Q: What does PET-OMat-S (machine-learned potential) give for Nb₂Zr [Fd3̄m, No. 227]?
A: The volume is 20 Å³/atom.